Task: estimate the SCAN+rVV10 result for Pb3Si4C3 (space group R3m, No. 160) (remark: doubtful).
Answer: electronic DOS in a window of about ±0.2 eV centered on the Fermi energy 0.251 states/eV per atom

Task: estimate the DFT-r2SCAN result for MnPt2Co3 (space group C2/m, No. 12) (+1.5% uniaxial strain along [010]).
Answer: electronic DOS in a window of about ±0.2 eV centered on the Fermi energy 0.684 states/eV per atom, spin polarisation in the vicinity of the Fermi level -55.01 % and largest atomic spin magnetic moment 3.822 μ_B

Task: estimate the r²SCAN+rVV10 result for La2Cr2CSi2 (space group I4/mmm, No. 139) (at 6 GPa).
Answer: electronic DOS in a window of about ±0.2 eV centered on the Fermi energy 0.781 states/eV per atom

Q: What does DFT-r2SCAN give for D019 Fe3Ga (spins 120° order)?
A: The electronic DOS in a window of about ±0.2 eV centered on the Fermi energy is 0.734 states/eV per atom and the largest atomic spin magnetic moment is 2.499 μ_B.
Experiment gives Fe3Ga (Fm-3m) an ordered moment of 2.18 μB (for Fe, 298 K, site D).